[time-dependent r²SCAN] Si₃BC₃N (space group R3m): main peak of electron energy loss by TDDFT = 23.7 eV
[time-dependent r²SCAN] HfNbC₂ (space group P6₃/mmc): main peak of electron energy loss by TDDFT = 23.2 eV